Calculated properties

r2SCAN on r2SCAN+rVV10 geometries predicts that V_O point defect at the 180° DW on (010) in o-HfO<sub>2</sub> (Pca2_1) (with the tetragonal pattern kept and the polar layers in register, at -2% biaxial strain across the polar axis, charge +2, defect at (0.25, 0.75, 0.25) of the non-polar parent's cell, 3-fold O site, one defect per 52 Å² of wall, wall moving with oxygen staying in its cation tetrahedron) (remark: not checked against measurements; the periodic cell distorts the wall's potential step; the wall slides freely from some places; uncorrected for its images' field, which can attract the wall) has a highest overall climb for the wall to pass the defect (easier direction) of 0.880 eV and a highest overall climb for the wall to pass the defect (harder direction) of 0.904 eV. DFT (PBEsol) gives the band of the C-H stretch of CH2 bonded to C and N (mixed with the symmetric C-H stretch of CH3 bonded to N; the lower in wavenumber of 2 such; 2 modes per cell) at the reacting site before the step N-Hf(NH2)(NEtMe)2* + NH3 → N-Hf(NH2)2(NEtMe)* + HNEtMe (earlier: Hf(NEtMe)4 binds at N-H and loses NEtMe as HNEtMe, then NH3 replaces the grafted group's NEtMe with NH2, releasing HNEtMe) on β-Si<sub>3</sub>N<sub>4</sub>(0001) (NH<sub>2</sub>: 6.0 nm⁻², NH: 6.0 nm⁻²) (supercell cross-section 1.5 nm²) (remark: such values missed their lab check in r2SCAN+rVV10) a harmonic wavenumber (intensity-weighted mean) of 2832 cm-1. DD-r2SCAN predicts that F at the C position (F<sub>C</sub>) in 3C-silicon carbide (M<sub>tot</sub> = 1 μ_B at q = +2, M<sub>tot</sub> = 0 μ_B at q = +1) (remark: such values missed their lab check) has a relaxation energy (charge +2, from the geometry of charge +1) of 1.02 eV and a relaxation energy (charge +1, from the geometry of charge +2) of 0.55 eV. r2SCAN+rVV10 predicts that Lu on W's site in free-standing monolayer 2H-WS2 (remark: such values missed their lab check) has a transition level above valence band (+1/0) of -0.13 eV, a transition level below conduction band (+1/0) of 2.11 eV, a transition level relative to the vacuum level (+1/0) of -6.09 eV, a transition level above valence band (0/-1) of 0.79 eV, a transition level below conduction band (0/-1) of 1.19 eV and a transition level relative to the vacuum level (0/-1) of -5.16 eV. rev-vdW-DF2//r2SCAN+rVV10 predicts that the etch step (*O)2SiF2 + HF(g) → (*O)SiF3 + *OH (HF breaking the Si-O back bond; once the site has reacted with 1 HF) on α-cristobalite SiO2(101) with 4.9 NH2 per nm² (1.63 nm² cell) (remark: not checked against measurements; the surface is metastable, as it has a lower form) has an adsorption energy before reaction (negative if bound) of -0.59 eV, a reaction energy (from the separated reactants to the product) of -0.11 eV and a reaction energy (from the separated reactants to the product, at the best site found) of -0.44 eV. r2SCAN+rVV10 + harmonic transition-state theory on rescaled r2SCAN geometries and vibrations predicts that N<sub>i</sub> diffusion in Mo<sub>3</sub>Si (trimolybdenum silicide) (Pm-3n, no. 223) (at 1 bar N<sub>2</sub>, assuming a dilute solution and no compound formation) (remark: not checked against measurements) has a log10 of the permeability in atoms/(m s) (100 °C) of -22.5, a log10 of the permeability in atoms/(m s) (400 °C) of -4.4 and a log10 of the permeability in atoms/(m s) (800 °C) of 4.2. BEEF-vdW on rev-vdW-DF2 geometries gives an ordered monolayer of the carboxylic acid C8H8O2 (R-COOH → RCOO* + H*, R = benzyl, H* on a surface anion) on bare monoclinic WO<sub>3</sub>(001) substrate (remark: not checked against measurements; a small difference, which magnifies errors; at one density or more, protons moved, so the layer isn't quite the equation's product) a reaction energy per added molecule (on going from 1.84 to 3.69 per nm², negative if favourable) of -1.2 eV. r2SCAN on HSE06 geometries gives Zr on In's site next to interstitial O in bixbyite In2O3 (Ia-3) (charge 0, spin 1/2, on the In site with 6 O at a mean 2.19 Å, about C1 symmetry, nucleus: Zr with 7 O at 2.01 to 2.23 Å, part of the defect, 2.01 Å from the atom with the most spin) (remark: this charge is never the stable one; the isotropic part lacks core polarization; in a test radical the isotropic part was over 25% off the all-electron value) an axial ⁹¹Zr hyperfine coupling b (A∥ = a + 2b) of 0.59 MHz. r2SCAN+rVV10 gives a free-standing 6-cation-layer film of hexagonal P-3m1 La<sub>2</sub>O<sub>3</sub> with (10-11) faces (indexed with a = 3.9 Å, b = 3.9 Å, c = 6.1 Å, (2×1) slab, each surface with 3 adsorbed H<sub>2</sub>O per 55 Å²) (remark: the same calculation in HSE06 missed its lab check; sensitive to the arrangement of H; the k-mesh can miss a band edge) an ionisation energy (from the bulk band edge, mean of both faces) of 5.36 eV. CCSD(T) with measured sublimation enthalpies predicts that the reaction MoCp2Cl2(g) + 10/9 O3(g) → Mo(s) + 4/3 CpH(g) + 10/3 CO(g) + 2 HCl(g) has a reaction enthalpy at 298 K of -5.76 eV. HISS gives In on P's site near the interface of Al2O3 on In-terminated InP(001) (4.7 Å into the InP from interface 2, the lower cation-terminated (001) face of InP against Al2O3, at a site bonded to 4 In) (remark: one site in one model; the same calculation in HSE06 missed its lab check) an effective correlation energy U (charge +1) of -0.11 eV, an effective correlation energy U (charge 0) of 0.46 eV and an effective correlation energy U (charge -1) of 0.50 eV. HSE06 on r2SCAN+rVV10 geometries gives tetragonal (P42/nmc) HfO<sub>2</sub>:Y with Y at a cation-site fraction of 6.25% and compensating V_O at an O-site fraction of 1.56% (coherent with the (001) plane of the polar phase at +2% biaxial strain, in its own most stable orientation, one SQS supercell (Hf<sub>30</sub>Y<sub>2</sub>O<sub>63</sub>)) (remark: the same calculation in r2SCAN+rVV10 missed its lab check; the tetragonal cell is distorted, and is tetragonal only on average) an energy relative to the polar Pca21 film of 8.3 meV per formula unit.